{"formula": "LiAgAl2Se4", "sg": "I-4", "xc": "r2SCAN", "bulk modulus [GPa]": 48}
{"formula": "BiMoF6", "sg": "R-3", "xc": "r²SCAN+U", "bulk modulus [GPa]": 16}
{"formula": "Fe3Pd3Pt2", "sg": "Cmmm", "xc": "r2SCAN", "bulk modulus [GPa]": 199}
{"formula": "CrNiRuRh", "sg": "Pmmm", "xc": "r2SCAN", "bulk modulus [GPa]": 196}